Simulation summary

* reaction of the F⁻ anion with the silicon nitride model compound Si(NH2)F2-NH2 to break the Si–N bond under aqueous conditions, 3 additional explicit water molecules, 1 M etchant, associative pathway, not the lowest path found: ωB97M-V/C-PCM//B3LYP-D4 (remark: this method missed its lab check; ωB97M-V's Si-N barriers are far below those from measured etch rates) Gibbs free energy barrier at 25 °C (largest rise from the reactants or any preceding minimum) 50.4 kJ mol⁻¹
* B-Nb2O5 in C2/c, P on Nb's site: DD-RSH-CAM minimum stable charge state -2 e
* Sr-site-substituted SrTiO3 in the perovskite structure (3 Ba per 8 f.u.), one special quasirandom structure, stress-free, monoclinic Cm: DFT (PBEsol) (remark: not checked against measurements) minimum Γ-point optical phonon wavenumber (40-atom cell, without LO/TO splitting) 75 cm-1, highest zone-centre optical phonon frequency in the 40-atom cell without LO-TO splitting 808 cm-1
* amorphous 2:1:3 indium-gallium-zinc oxide, O atom (bonded to 1 In and 2 Zn; 3.39 Å from the defect) at an O vacancy (charge 0; the missing O was bonded to 1 In, 2 Ga and 1 Zn; nearest metals Ga at 1.5 Å, In at 1.9 Å, Zn at 2.0 Å, Ga at 2.4 Å and In at 3.2 Å): HSE06 on r²SCAN geometries (remark: such values missed their lab check; a learned potential made the glass) ¹⁷O quadrupole coupling constant (C_Q) 5.51 MHz
* isolated neutral B–Re atom pair, lowest electronic state found, relative to the separated-atom limit: scalar-relativistic LDA (remark: not checked against measurements; lacks spin-orbit coupling, which matters here) pair interaction energy at an interatomic distance of 0.7 Å 185.3 eV, pair interaction energy at an interatomic distance of 0.8 Å 107.8 eV, pair interaction energy at an interatomic distance of 0.9 Å 63.49 eV, pair interaction energy at an interatomic distance of 1 Å 36.98 eV, pair interaction energy at an interatomic distance of 1.1 Å 20.41 eV, pair interaction energy at an interatomic distance of 1.2 Å 9.932 eV
* β-silicon nitride in P63/m, no. 176, Al–C defect pair (AlSi–CSi), charge 0, spin 1/2, about C1 symmetry, nucleus: N with 3 Si at 1.74 to 1.75 Å, 2.82 Å from the atom with the most spin: hybrid DFT (HSE06) isotropic hyperfine parameter A_iso of ¹⁴N 5.03 MHz, axial part b of the ¹⁴N hyperfine interaction (A∥ = a_iso + 2b) 3.06 MHz, ¹⁴N nuclear quadrupole coupling constant -2.01 MHz, EFG asymmetry parameter η 0.19, net spin within the atom's Voronoi cell 0.052 electrons, integrated s spin density inside the atomic PAW sphere 0.002 electrons
* hafnon (hafnium silicate), vacancy on the Si sublattice (VSi), charge -1, spin 1/2, about C1 symmetry, nucleus: O with 1 Si at 1.63 Å and 2 Hf at 2.14 to 2.22 Å, 2.65 Å from the atom with the most spin: r²SCAN on HSE06 geometries (remark: the sign means little, as η is near 1) ¹⁷O quadrupole coupling constant -2.38 MHz
* TiN (100), bare, reaction Et2S → C2H5S* + C2H5* (Et2S = diethyl sulfide), surface cell area 1.16 nm²: r²SCAN+rVV10 d_TS(C–S) of the bond cleaved in the reaction 2.55 angstrom, lower limit on the imaginary-mode wavenumber at the TS 266 cm-1, zero-point energy correction to the transition-state energy relative to the separated reactants -0.12 eV
* orthorhombic ordered Hf0.5Zr0.5O2 in Cmmm, no. 65, Sb dopant on a Hf site (SbHf), atoms exchanged with reservoirs of the pure elements: r²SCAN with HSE06 band edges (remark: not checked against measurements) ΔH_f (E_F = E_VBM + E_g/2) 6.77 eV, equilibrium charge state for a mid-gap Fermi level 1 e
* gas-phase proton-transfer reaction Pt(CH2CHCH2)2 + HCOOH → Pt(CH2CHCH2)(HCOO) + CH3CHCH2: transition-state theory with Eckart tunneling on r²SCAN-D4//ωB97X-D3(BJ) (remark: the same calculation in ωB97M-V missed its lab check on rates; part of the path wasn't followed, so the barrier may be higher) common logarithm of the high-pressure limiting rate coefficient in cm³ molecule⁻¹ s⁻¹ at 100 °C -18.4, common logarithm of the high-pressure limiting rate coefficient in cm³ molecule⁻¹ s⁻¹ at 200 °C -17.6, common logarithm of the high-pressure limiting rate coefficient in cm³ molecule⁻¹ s⁻¹ at 300 °C -17.1, common logarithm of the high-pressure limiting rate coefficient in cm³ molecule⁻¹ s⁻¹ at 400 °C -16.7
* Ge-doped InAs (F-43m, 6.6×10²⁰ cm⁻³, 3.7% of In sites substituted), neutral dopants in a periodic supercell, lattice constants fixed at the undoped r2SCAN+rVV10 values, without SOC: HSE06 on r²SCAN geometries (remark: this method missed its lab check) theoretical doping-induced change in the separation of the host-like conduction and valence band edges -0.269 eV
* amorphous In-Ga-Zn oxide (In:Ga:Zn = 1:1:2), O atom (bonded to 1 In, 1 Ga and 1 Zn at 1.86 to 2.13 Å), defect-free, quenched sample 5: LAK on r²SCAN geometries (remark: such values missed their lab check; a learned potential made the glass) ¹⁷O quadrupole coupling constant (C_Q) 4.11 MHz
* the reaction MoO(OH)* + H* → MoO* + H2O* on Mo(321): optB88-vdW//rev-vdW-DF2 (remark: the same calculation in rev-vdW-DF2 missed its lab check; only an estimate, as no saddle converged) E_a relative to separately adsorbed reactants 1.42 eV
* S substituting for Ni at the Σ11 (113)[1-10] symmetric tilt grain boundary in fluorite NiSi2, most stable site, one solute atom per 0.72 nm²: DFT (r2SCAN) nearest Si neighbor distance of the S solute 2.12 angstrom, nearest Ni neighbor distance of the S solute 2.84 angstrom, Q_Bader(S solute) -1.47 e, volume of the Voronoi polyhedron around the S solute 16.9 Å^3
* interstitial H in amorphous InGaZnO4 (cooled at 270 K/ps), 168-atom sample no. 6: DD-PBE0 + transition-state theory with r²SCAN prefactors (remark: a learned potential made the glass; the activation energy is too high, to judge by measurements) log D (base 10, D in cm²/s) for the +1 charge state at 100 °C -19.6, log D (base 10, D in cm²/s) for the +1 charge state at 200 °C -15.9, log D (base 10, D in cm²/s) for the +1 charge state at 300 °C -13.4, log D (base 10, D in cm²/s) for the +1 charge state at 400 °C -11.8
* Si interstitial inside the layer of free-standing monolayer 2H-MoTe2: dielectric-dependent range-separated hybrid r²SCAN (remark: a charge is only barely stable) thermodynamically stable charge state with the Fermi level at mid-gap 0.00 e, most positive thermodynamically stable charge 1 e, lowest stable charge state -1 e
* LaF3(0001) surface, reaction La* + F* + CH3OH(g) → La(OCH3)* + HF(g) at a top La atom (originally bonded to 9 F), 1.33 nm² supercell: r²SCAN+rVV10 (remark: not checked against measurements) ΔE_rxn for the ligand-uptake step 0.56 eV
* bulk ZnO crystal in P63mc, etch reaction ZnO(s) + 2 HCl(g) + NMe3(g) → ZnCl2(NMe3)(g) + H2O(g): HSE06-D3(BJ)//r²SCAN+rVV10 (remark: only r2SCAN+rVV10 has a lab check's verdict) overall reaction energy per atom removed -1.09 eV
* cyclo[C(CH(CH2)2)CCHC(CH3)(O)CCH] adsorbed on Ru(10-15): rev-vdW-DF2 shortest C-Ru distance (adsorbate C, surface Ru) 2.10 angstrom, shortest O-Ru distance (adsorbate O, surface Ru) 2.05 angstrom, d_max(C-C) within the adsorbate 1.56 angstrom, adsorbate C–O bond length 1.45 angstrom
* gaseous IrF4, name: iridium tetrafluoride: ωB97M-V without VV10//ωB97X-D3(BJ) dipole moment 0.00 D
* an isolated pair of neutral Cr and Pb atoms, lowest electronic state found, spin-unrestricted: scalar-relativistic PBE0 (remark: unlike r2SCAN's) net number of unpaired electrons at 1.4 Å 2
* bare Cu(111), reaction Hf(NMe2)4 → Hf(NMe2)3* + NMe2* (Hf(NMe2)4 = tetrakis(dimethylamido)hafnium) at a full inhibitor layer of 3-hexyne (bound by hexyne → C6H9* + ½ H2; 2.7 per nm²), less one molecule per cell,, 1.48 nm² cell: r²SCAN+rVV10 (remark: an unconfirmed saddle; the inhibitors move aside, over an unknown barrier) reacting Hf–N bond distance at the saddle point 3.44 angstrom, reacting Hf–Cu bond distance at the saddle point 3.08 angstrom, reacting N–Cu bond distance at the saddle point 1.90 angstrom
* rutile-type TiO2 with 1 Y on the Ti sublattice and 1 F on the O sublattice per 8-formula-unit cell, most stable configuration found, cell and ions fully relaxed, Cm symmetry, ideal rutile axes (a ≤ b): DFT (LDA) (remark: the same calculation in r2SCAN+rVV10 missed its lab check; undoped rutile TiO2 comes out much too soft) a-axis soft-mode frequency 187 cm-1, soft-mode frequency along the b axis 187 cm-1, soft TO mode frequency for E ∥ c 118 cm-1, soft-mode fraction of the ionic dielectric tensor component ε_ion,aa 0.50, soft-mode fraction of the ionic dielectric tensor component ε_ion,bb 0.50, soft-mode fraction of the ionic dielectric constant along c 0.20
* H_i in a-In-Ga-Zn-O (In:Ga:Zn = 4:2:3), structure 2, 168 atoms per cell: DFT (r2SCAN) (remark: a learned potential made the glass; not checked against measurements; the RPA puts such levels lower in energy; the trap may ionise in a larger cell) E_CBM − ε(+1/-1), each charge state in its own ground-state site -1.04 eV